Co$_2$LaSi in R$\bar{3}$m, no. 166
functional: PW91
volume: 17.4 Å³ per atom

Ge$_2$NiPd in Pmc2$_1$, no. 26
functional: PBEsol
volume: 14.4 Å³ per atom

Ga2TeSe, sheet, +2% uniaxial strain in its plane, at right angles to a shortest lattice vector
functional: r2SCAN
mean distance to the nearest neighbour: 2.507 Å
height between the outermost atoms: 4.816 Å
shortest distance from Te to its first shell of neighbours: 2.633 Å
longest distance from Te to its first shell of neighbours: 2.645 Å
transverse strain in the plane: -0.408 %

Au3Ge in Fm-3m, at 10 GPa
functional: PBEsol
density of states within about 0.2 eV of the Fermi level: 0.171 states/eV per atom
mean Fermi velocity: 12.33 10⁵ m/s

EuSiN2 in #156
functional: SevenNet-l3i5 (machine-learned potential)
volume: 14.1 Å³ per atom

O$_2$SZn$_3$ in Cmc2$_1$, no. 36, biaxial ε$_∥$ = +1%, (001) plane
functional: PBE
lattice constant a: 10.54 Å
lattice constant b: 6.030 Å
lattice constant c: 5.573 Å
density: 4.879 g/cm³
mean distance to the nearest neighbour: 2.079 Å
shortest distance from Zn to its first shell of neighbours: 2.024 Å

Mn3SiO5 in C2/m
functional: r2SCAN
largest spin moment on one atom: 4.560 μB

AgCu in P3m1, -0.75% biaxial strain in the (11-20) plane
functional: r2SCAN
remark: doubtful
energy relative to the unstrained cell: 0.754 meV/atom

CaNiSnO4 in Pnma
functional: PBE+U
volume: 13.5 Å³ per atom

HfO$_6$Sn$_2$Zr in P4/mmm, no. 123
functional: PBEsol
volume: 13.9 Å³ per atom

diamond (C)
functional: PBE
lattice constant a: 3.568 Å
density: 3.513 g/cm³
mean distance to the nearest neighbour: 1.545 Å
shortest distance from C to another atom: 1.545 Å
measured: a = 3.567 Å (diamond, natural diamond), density = 3.5 g/cm³ (diamond, CVD)

AlInO$_3$ in R3c, no. 161, biaxial ε$_∥$ = -1%, (0001) plane
functional: LDA
energy relative to the unstrained cell: 3.019 meV/atom
mean in-plane stress, positive in tension: -4.977 GPa

MoSeTe in P6$_3$mc, no. 186, biaxial ε$_∥$ = -0.8%, (0001) plane
functional: PBE+D3(BJ)
volume: 21.4 Å³ per atom

Ga2AlBAs4 in Pm, +1.5% uniaxial strain along [100]
functional: MS2
mean electron effective mass: 0.20 electron masses

AlFeLa$_2$O$_6$ in P4/mmm, no. 123, under 8 GPa
functional: SCAN
remark: doubtful
net magnetic moment: 0.42 μB per atom

Ti$_2$W$_3$ in C2/m, no. 12
functional: EAM (force field)
lowest optical phonon at the zone centre (negative if imaginary): 97.05 cm⁻¹